Computed values

## Y8CSe3S4 (R-3m), neutral Y interstitial, 32-atom cell, from the pure elements
PET-OMat-S (machine-learned potential) results
formation energy: 4.57 eV

## KSnFI₂ (P2₁/m, #11), freestanding sheet, 2-layer slab
HSE06+D3 results
electron affinity: 2.63 eV